TiTa2NbC2 (Pm, no. 6) / MACE-MPA-0 (machine-learned potential) (remark: doubtful: the cell is unstable against strain in DFT) / shear modulus (Hill average) 91.08 GPa / Young's modulus (Hill average) 240.9 GPa / Poisson's ratio (Hill average) 0.322 / longitudinal speed of sound in a polycrystal 5.715 km/s / transverse speed of sound in a polycrystal 2.926 km/s / elastic Debye temperature 407.8 K
RbLi2BiBrCl5 (P1, no. 1) / r2SCAN meta-GGA / mean distance from Br to its 3 nearest neighbours 2.872 Å